Calculated properties

| Compound | Space group | System | Theory | Remark | ²⁷Al Fermi contact coupling A$_{iso}$ [MHz] | Axial part b of the aluminum-27 hyperfine interaction (A∥ = A$_{iso}$ + 2b) [MHz] |
|---|---|---|---|---|---|---|
| wurtzite aluminum nitride | - | zinc–beryllium defect pair (Zn$_{\mathrm{Al}}$–Be$_{\mathrm{Al}}$), charge +1, spin 3/2, about Cs symmetry, nucleus: Al with 4 N at 1.87 to 1.92 Å, 3.79 Å from the atom with the most spin, mean of 2 alike | PBEsol on HSE06 geometries | a lower, rearranged state exists; a state with opposed spins is lower; the ground state is unsure; not a gapped ground state in this method; the isotropic part lacks core polarization | -6.56 | 0.30 |
| alpha-alumina | R-3c, no. 167 | gallium–calcium defect pair (Ga$_{\mathrm{Al}}$–Ca$_{\mathrm{Al}}$), charge 0, spin 1/2, about C1 symmetry, nucleus: Al with 6 O at 1.85 to 1.97 Å, 1.87 Å from the atom with the most spin | DD-PBE0 on HSE06 geometries | the isotropic part lacks core polarization | -14.9 | 0.83 |